First-principles data

We ran r2SCAN+rVV10 on Be substituting for Ni in NiSi2 (Fm-3m) (1 in 8) and found that its density of states within about 0.4 eV of the Fermi level is 0.270 states/eV per atom. When a neutral Mo vacancy (8-fold site) in Ta5Mo4Fe (P4/mmm) (40-atom cell) is calculated with DFT (r2SCAN), the density of states within about 0.4 eV of the Fermi level is 0.747 states/eV per atom, the spin polarisation near the Fermi level is 5.86 %, the net spin moment of the cell is 3.603 μB and the largest spin moment on one atom is 1.836 μB. When an Ag dopant on a Pd site in Cu2PdHf2 (No. 127) (substituted fraction x = 1/6) is calculated with OFR2, the density of states within about 0.4 eV of the Fermi level is 0.763 states/eV per atom. We ran hybrid DFT (HSE06) on a Ta dopant on a Sc site in InZnPd4Sc2 (No. 166) (substituted fraction x = 1/8) and found that its density of states within about 0.4 eV of the Fermi level is 0.422 states/eV per atom. We ran DFT (r2SCAN) on neutral antisite Sr on the Ta sublattice (site 1 of 2) in Ta3Sr2NaO9 (No. 164) (calculated in a cell of 45 atoms) (remark: doubtful: the average over energy may be far from the value at the Fermi level itself, and can even change the other way) and found that its density of states within about 0.4 eV of the Fermi level is 0.135 states/eV per atom. We ran N12 on Ni3Ca2P4 (No. 115) and found that its density of states within about 0.4 eV of the Fermi level is 0.489 states/eV per atom. We ran optB88-vdW on Pb substituting for In in Ba4ZnIn2 (I4/mmm) (1 in 8) and found that its density of states within about 0.4 eV of the Fermi level is 0.901 states/eV per atom. When Sc4C2Bi (No. 166) is calculated with DFT (r2SCAN), the density of states within about 0.4 eV of the Fermi level is 0.560 states/eV per atom. We ran AM05 on α-yttrium dicarbide and found that its density of states within about 0.4 eV of the Fermi level is 0.258 states/eV per atom. When RuSc7N8 (No. 69) (closely spaced dopants) is calculated with hybrid DFT (HSE06), the density of states within about 0.4 eV of the Fermi level is 0.044 states/eV per atom, the spin polarisation near the Fermi level is -87.71 %, the net spin moment of the cell is 2 μB and the largest spin moment on one atom is 0.751 μB. We ran DFT (r2SCAN) on a Fe dopant on a Pt site in In5PtCa (No. 123) (substituted fraction x = 1/4) and found that its density of states within about 0.4 eV of the Fermi level is 0.355 states/eV per atom, its spin polarisation near the Fermi level is -7.21 %, its net spin moment of the cell is 2.257 μB and its largest spin moment on one atom is 2.604 μB. When a Ga dopant on a Hg site in HgGeTe (No. 156) (doped with 16.7% gallium) is calculated with rVV10, the density of states within about 0.4 eV of the Fermi level is 0.283 states/eV per atom.